Calculations on initially bare Au(100), after adsorbing 11.9 S per nm² (1.34 nm² cell) with r²SCAN+rVV10 (remark: a rebuilt layer, which a real surface needn't reach; from a provisional projection) yield a ⟨ICOHP⟩ of S–Au bonds, added S bound to 3 Au of -3.04 eV and a mean BO(S–Au) by ICOBI, added S bonded to 3 Au of 0.48.